DFT results

DFT-r2SCAN run on BaGeO2(OH)2 [Cc] finished: hole effective mass along a direction 4° from [101] = 4.6 m_0, hole effective mass along a direction 2° from [10−1] = 14 m_0, hole effective mass along b = 47 m_0
r2SCAN+rVV10 run on H5As3O10 [P-1] finished: m_h at 10° to [100] = 4.6 m_0, hole effective mass along a direction 7° from [01−1] = 14 m_0, hole effective mass along a direction 19° from [111] = 28 m_0
r2SCAN+rVV10 run on Cs2CdU3S8 [No. 160] finished: hole effective mass in the ab plane = 14 m_0
DFT-r2SCAN run on Cs3Mg2H7 [I4/mmm] finished: hole effective mass in the ab plane = 0.89 m_0, hole effective mass along [001] = 4.9 m_0